Formula, Functional, Remark, Result
"K0.5Na0.5NbO3/PbTiO3 interface, pseudomorphic on SrTiO3(001)", a dielectric-dependent hybrid with spin–orbit coupling, this method failed a lab check: barrier for electrons, conduction band offset (PbTiO3 relative to K0.5Na0.5NbO3) 0.416 eV
"Ge/AlP0.5625Sb0.4375 interface, pseudomorphic on Ge(110)", HSE06 with spin–orbit coupling, this method failed a lab check: barrier for electrons, conduction band offset (AlP0.5625Sb0.4375 relative to Ge) -0.298 eV
GaSb/In0.625Al0.375As0.5625Sb0.4375 on GaSb(110), HSE06 with spin–orbit coupling, -, conduction band offset (In0.625Al0.375As0.5625Sb0.4375 relative to GaSb) -0.253 eV; valence band offset (GaSb relative to In0.625Al0.375As0.5625Sb0.4375) 0.435 eV; calculated Eg(GaSb) 0.593 eV; calculated Eg(In0.625Al0.375As0.5625Sb0.4375) 0.775 eV
InAs0.875Sb0.125/In0.125Ga0.875Sb on GaSb(001), HSE06 with spin–orbit coupling, -, conduction band offset (In0.125Ga0.875Sb relative to InAs0.875Sb0.125) 0.794 eV; valence band offset (InAs0.875Sb0.125 relative to In0.125Ga0.875Sb) -0.476 eV; calculated Eg(InAs0.875Sb0.125) 0.135 eV; calculated Eg(In0.125Ga0.875Sb) 0.453 eV
β-Al0.25Ga1.75O3/β-Al1.25In0.5Ga0.25O3 on β-Ga2O3(−201), a dielectric-dependent hybrid with spin–orbit coupling, -, conduction band offset (β-Al1.25In0.5Ga0.25O3 relative to β-Al0.25Ga1.75O3) 0.459 eV; calculated Eg(β-Al0.25Ga1.75O3) 5.247 eV; calculated Eg(β-Al1.25In0.5Ga0.25O3) 5.586 eV
GaAs0.8125P0.1875/In0.5625Al0.4375P on GaAs(001), HSE06 with spin–orbit coupling, -, conduction band offset (In0.5625Al0.4375P relative to GaAs0.8125P0.1875) 0.121 eV; valence band offset (GaAs0.8125P0.1875 relative to In0.5625Al0.4375P) 0.623 eV; calculated Eg(GaAs0.8125P0.1875) 1.459 eV; calculated Eg(In0.5625Al0.4375P) 2.203 eV
"In0.875Ga0.125P/In0.25Ga0.75As0.6875P0.3125 interface, pseudomorphic on InP(001)", HSE06 with spin–orbit coupling, -, conduction band offset (In0.25Ga0.75As0.6875P0.3125 relative to In0.875Ga0.125P) -0.105 eV; valence band offset (In0.875Ga0.125P relative to In0.25Ga0.75As0.6875P0.3125) -0.428 eV; calculated Eg(In0.875Ga0.125P) 1.345 eV; calculated Eg(In0.25Ga0.75As0.6875P0.3125) 0.812 eV
"Hg0.125Mg0.875S0.9375Se0.0625/GaAs interface, pseudomorphic on GaAs(110)", HSE06 with spin–orbit coupling, this method failed a lab check: barrier for electrons, conduction band offset (GaAs relative to Hg0.125Mg0.875S0.9375Se0.0625) -0.038 eV
"Si/Si0.28125Ge0.71875 interface, pseudomorphic on Si0.65625Ge0.34375(001)", HSE06 with spin–orbit coupling, -, conduction band offset (Si0.28125Ge0.71875 relative to Si) 0.477 eV; valence band offset (Si relative to Si0.28125Ge0.71875) -0.577 eV; calculated Eg(Si) 0.896 eV; calculated Eg(Si0.28125Ge0.71875) 0.796 eV
"In0.5Ga0.5As/GaAs0.75Sb0.25 interface, pseudomorphic on InP(001)", HSE06 with spin–orbit coupling, -, conduction band offset (GaAs0.75Sb0.25 relative to In0.5Ga0.5As) 0.240 eV; valence band offset (In0.5Ga0.5As relative to GaAs0.75Sb0.25) -0.291 eV; calculated Eg(In0.5Ga0.5As) 0.652 eV; calculated Eg(GaAs0.75Sb0.25) 0.600 eV
"Al0.875Ga0.125Sb/Al0.5625Ga0.4375Sb interface, pseudomorphic on GaSb(110)", HSE06 with spin–orbit coupling, -, conduction band offset (Al0.5625Ga0.4375Sb relative to Al0.875Ga0.125Sb) -0.047 eV; valence band offset (Al0.875Ga0.125Sb relative to Al0.5625Ga0.4375Sb) -0.133 eV; calculated Eg(Al0.875Ga0.125Sb) 1.376 eV; calculated Eg(Al0.5625Ga0.4375Sb) 1.196 eV
"GaSb/Al0.125Ga0.875Sb interface, pseudomorphic on Al0.4375Ga0.5625Sb(001)", HSE06 with spin–orbit coupling, -, conduction band offset (Al0.125Ga0.875Sb relative to GaSb) 0.068 eV; valence band offset (GaSb relative to Al0.125Ga0.875Sb) 0.066 eV; calculated Eg(GaSb) 0.542 eV; calculated Eg(Al0.125Ga0.875Sb) 0.676 eV